Computed values

CoAg₂SiTe₄ (space group I4̄2m, no. 121), (001) biaxial strain, ε = +1.6%
functional: HSE06
calculated energy band gap: 0.80 eV

PbIr₇ (space group Fm3̄m, no. 225)
functional: PBEsol
polycrystalline longitudinal sound velocity: 5.078 km s⁻¹
S-wave velocity of the polycrystalline material: 2.838 km s⁻¹
ΘD (elastic): 381.8 K

MnNb₂ (space group I4/mmm, no. 139)
functional: PET-OMat-S (machine-learned potential)
heat of formation: -0.05 eV atom⁻¹

AuCl₃ (space group P2₁/c, no. 14), (001) biaxial strain, ε = +3%
functional: r²SCAN+D3(BJ)
strain energy: 1.578 meV per atom
mean in-plane normal stress in the tension-positive convention: 0.393 GPa

Ba₃As₂S₈ (space group P3̄m1, no. 164), (0001) biaxial strain, ε = +1.5%
functional: PBEsol
me*: 0.37 m_0

W₁₈O₄₉ (space group P2/m, no. 10), (001)-plane biaxial strain: +1.5%, cell clamped out of plane
functional: MS-PBEl
D(E) averaged from about 0.4 eV below to about 0.4 eV above EF: 0.190 states/eV per atom

ZnAg₂AsSeS₃ (space group Cc, no. 9)
functional: WC
remark: doubtful: it includes the strain energy of another functional's geometry
relative energy vs. P1 ordering: 6.216 meV per atom

VTi₃C₂P₂ (space group P3̄m1, no. 164), ε = +3.6% along [0001], all other strain components zero
functional: PBEsol
D(E) averaged from about 0.4 eV below to about 0.4 eV above EF: 0.454 states/eV per atom
strain energy: 17.04 meV per atom
uniaxial stress (+ tensile, − compressive): 12.28 GPa

C8H4N2Se2 (space group P21/c), at 1 GPa
functional: HSE06+D3
distance from nitrogen to the furthest atom in its first coordination sphere: 1.382 Å
volume change: -7.472 %

Ru2CoSi (space group F-43m), on the lattice of Fe2CoSi
functional: PBEsol
D(E) averaged from about 0.2 eV below to about 0.2 eV above EF: 1.166 states/eV per atom
⟨vF⟩: 2.203 10⁵ m/s
spin polarization near the Fermi level: -39.04 %
elastic stiffness constant C11: 370.4 GPa
elastic stiffness constant C12: 605.4 GPa
elastic stiffness constant C44: 81.12 GPa

Ta7W (space group C2/m)
functional: r2SCAN
ρ: 16.92 g/cm3
average nearest-neighbor distance: 2.802 Å
lattice parameter along the a axis: 9.876 Å
b lattice parameter: 4.642 Å
c lattice constant: 6.595 Å
β angle of the conventional unit cell: 109.7 deg

ZnBa₂F₆ (space group I4/mmm, no. 139), (110) biaxial strain, ε = -3%
functional: PET-OMAD-S+D3(BJ) (machine-learned potential)
volume per atom: 14.2 Å3/atom